In_6 adsorbed on the (2×1) O/W(110) surface with 0.50 ML O in triply coordinated sites, lowest-energy structure lying parallel to the surface
functional: r2SCAN+rVV10
remark: the flat form isn't level
shortest In-In bond length in the cluster: 3.08 Å
shortest adsorbate–O(surface) distance: 2.35 Å
net Bader charge of the cluster: 1.83 e
cluster net spin magnetic moment from Hirshfeld analysis: 0.0 Bohr magnetons
energy to detach the cluster from the support with its shape held frozen (positive if bound): 9.64 eV

3-atom In nanocluster on the (0001) face of 4H-SiC, with one hydrogen atom bound to each outermost silicon atom, lowest-energy structure lying parallel to the surface
functional: r2SCAN+rVV10
shortest In-In bond length in the cluster: 2.90 Å
shortest adsorbate–H(surface) distance: 2.97 Å
net Bader charge of the cluster: 0.09 e
cluster net spin magnetic moment from Hirshfeld analysis: 2.8 Bohr magnetons
energy to detach the cluster from the support with its shape held frozen (positive if bound): 0.39 eV